First-principles data

When Cu3Zn4 (I-43m) is calculated with r²SCAN, the formation energy from the elements is 0.0 eV/atom. We ran r²SCAN on Zr5Ge2 (C2/c) and found that its magnetic moment per atom is 0.0 μB per atom. When orthorhombic Cu3 Ge2 Ir2(110) (Ibam) is calculated with r²SCAN, the surface energy per unit area is 1.3 J/m^2. We ran r²SCAN on rhombohedral Fe3 Mn1 N4 (R3m) and found that its calculated band-gap energy is 0.0 eV. When pyrochlore mercury pyroantimonate(331) is calculated with r²SCAN (remark: may be polar), the surface energy per unit area is 1.5 J/m^2. When fergusonite yttrium niobate (C2/c) is calculated with LDA, the compression modulus is 170 GPa. We ran r²SCAN on orthorhombic Bi3 Ge2 O11 Pt1 (P222) and found that its atomic volume is 12 A^3/atom. When the (010) surface of Ta5WCrC5 (Cm) is calculated with r²SCAN, the surface energy per unit area is 2.1 J/m^2. When perovskite-type cadmium metagermanate is calculated with r²SCAN, the donor level depth E_C − E_D (hydrogenic model) is 9.83 meV, the donor Bohr radius is 38.1 Å and the static relative permittivity ε_r screening a point charge is 19.3. When Cu in dilute solid solution in orthorhombic C2 Hf2 N1 Nb1 (Immm) is calculated with r²SCAN, the dilute heat of solution of Cu is 2.32 eV, the dissolution energy of copper at saturation is 2.32 eV, the Cu impurity relaxation volume Ω_rel is -1.2 Å³ and the solution enthalpy difference (at saturation minus from the element) is 0.00 eV. When monoclinic O6 Si2 Sr1 V1 (C2/c) is calculated with r2SCAN+U, the atomic volume is 12 A^3/atom. When monoclinic K2 O4 Ti1(111̄) (C2/c) is calculated with r²SCAN, the surface energy per unit area is 0.5 J/m^2. When monoclinic Nb1 O5 Sb1 (Cc) is calculated with HSE, the calculated minimum direct band gap is 4.17 eV. We ran r2SCAN+U on rhombohedral O12 Ti1 V4 (R3̄) and found that its formation energy from the elements is -2.5 eV/atom. When tetragonal O41 Ru12 Tl12 (I4̄m2) is calculated with r²SCAN, the compression modulus is 160 GPa. We ran r²SCAN on Ir3Sn7 (Im-3m) and found that its compression modulus is 129 GPa.